{"compound": "CoNi₃SiGe", "space_group": "P3m1, #156", "system": "under an applied pressure of 3 GPa", "method": "LDA", "near-Fermi-level density of states (DOS, window half-width ≈ 0.2 eV) [states/eV per atom]": 0.543}